Compound & Symmetry & Theory & Phonon-limited resistivity at 300 K along the best direction in r2SCAN [μΩ cm] \\
\hline
YbRu2P2 & I4/mmm & r2SCAN & 8.26 \\
HoMgSn & I4/mmm & r2SCAN & 19.60 \\